Calculations on AlB6N7 in C2 with DD-RSH-CAM+SOC yield a calculated widest gap in the density of states around EF of 6.254 eV and a calculated energy of the lowest unoccupied state relative to the highest occupied state of 6.254 eV.